TlLuSI2 in Pnma, No. 62 | PBE | calculated band gap: 1.97 eV
Ta2NbNi9 in I4/mmm, No. 139 | r2SCAN | energy of formation: -0.32 eV/atom
Sr2ScO3Cl in P4/nmm, No. 129 | r2SCAN | electronic permittivity by r2SCAN: 3.57
BaBe2N2 in I4/mcm | r2SCAN | energy of formation: -1.15 eV/atom
Li2CrF4 in Immm, No. 71 | r2SCAN+U | calculated band gap: 3.36 eV
La6WO12 in R-3 | PBE | volume: 16.2 Å³/atom
NaBeSb in P63/mmc | r2SCAN | calculated band gap: 1.21 eV
HgNiF6 in R-3, No. 148 | r2SCAN+U | net moment: 0.00 μB/atom
Sr2FeTcO6 in C2/m, No. 12 | r2SCAN | net moment: 0.10 μB/atom
Cs2FeAuBr6 in I4/mmm, No. 139 | r2SCAN+rVV10 | largest atomic moment: 3.77 μB | magnetisation: 0.00 T | lead of parallel spins over the best other order: -137 meV per magnetic atom
AuGaCl4 in P-42c, No. 112 | HSE06 | calculated band gap: 3.46 eV
TlTaF6 in R-3m | r2SCAN | calculated band gap: 5.45 eV